Al2GaInSe6 (R3)
functional: LDA
Hill shear modulus: 29.42 GPa
Young's modulus E in the Hill approximation: 78.00 GPa
highest zone-center phonon frequency of the computed cell: 304.8 1/cm
mixing energy relative to GaAlSe3 and InAlSe3 in the R32 structure: 2.515 meV/atom
polycrystalline Poisson's ratio ν (Hill average): 0.326
polycrystalline longitudinal sound velocity: 4.541 km s⁻¹